DFT results

We ran WC on a Zn-on-vanadium substitution (Zn_V) in tetragonal LaVO4 (space group I41/amd) (site fraction 1/6) (remark: doubtful: it includes the strain energy of another functional's geometry) and found that its substitution energy is 11.03 eV.
When In substituting for Pb in LaPdPb (space group P31m) (1 in 9) is calculated with PET-OMat-S (machine-learned potential), the substitution energy is -0.21 eV.
We ran r2SCAN+SOC on a Ge-on-Al substitution (Ge_Al) (site 3 of 5) in ZnGa3Al12 (space group P4/mmm) (site fraction 1/24) and found that its substitution energy is 0.68 eV.
When a Sb-on-Ge substitution (Sb_Ge) in TiIrGe (space group P-6m2) (site fraction 1/12) is calculated with GGA-PBEsol (remark: doubtful), the substitution energy is 0.97 eV.
We ran GGA-PBEsol on an Au-on-Co substitution (Au_Co) (16-fold site) in ZrCo5 (space group F-43m) (site fraction 1/20) and found that its substitution energy is -0.49 eV.
When a P-on-Se substitution (P_Se) (site 1 of 3) in ordered Sc2S0.5Se2.5 (space group C2/m) (site fraction 1/15) is calculated with r²SCAN, the substitution energy is 1.97 eV.
When a Cl-on-F substitution (Cl_F) in CaNiF6 (space group R-3) (site fraction 1/24) is calculated with r2SCAN+rVV10, the substitution energy is 1.91 eV.
We ran SevenNet-l3i5 (machine-learned potential) on a Sn-on-Ga substitution (Sn_Ga) (site 2 of 2) in VGa3 (space group I4/mmm) (site fraction 1/27) and found that its substitution energy is 0.81 eV.
When an As-on-In substitution (As_In) in delafossite AgInO2 (space group R-3m) (site fraction 1/7) is calculated with LDA (remark: doubtful: it includes the strain energy of another functional's geometry), the substitution energy is 1.88 eV.
We ran LDA on a Mn-on-Ni substitution (Mn_Ni) in NiSi2 (space group I4/mmm) ((001)-oriented, in-plane biaxial strain of -0.75%, 1 of 8 sites doped) and found that its substitution energy is -0.17 eV.
When a Nb-on-vanadium substitution (Nb_V) in Sc2VNi9 (space group P4/mmm) (site fraction 1/4) is calculated with GGA-PBEsol, the substitution energy is -0.23 eV.
We ran GGA-PBEsol on Y substituting for Ra in RaO (space group Fm-3m) (1 in 16) (remark: doubtful) and found that its substitution energy is -1.24 eV.